Simulation summary

Tl$_{2}$Sc$_{2}$ZrSe$_{6}$ (No. 12) was studied in hybrid DFT (HSE06), where its computed band gap equals 1.3 eV.

Rb$_{2}$Pd$_{2}$NpTe$_{4}$ (No. 12) was studied in hybrid DFT (HSE06), where its computed band gap equals 0.0 eV.